Computed values

We ran DD-PBE0 on HSE06 geometries on the V_{Si}-As_{Si} complex in silicon (charge 0, spin 1/2, about Cs symmetry, nucleus: Si with 4 Si at 2.34 to 2.38 Å, 5.91 Å from the atom with the most spin, mean of 2 alike) (remark: the isotropic part lacks core polarization) and found that its isotropic HFCC of ²⁹Si is -15.8 MHz and its A_dip(²⁹Si) (A∥ = A_iso + 2A_dip) is -3.32 MHz.